Calculated properties

an optimally tuned hybrid with spin-orbit coupling predicts that CdHgMg2Se4 [#121] has a calculated energy gap of 2.46 eV.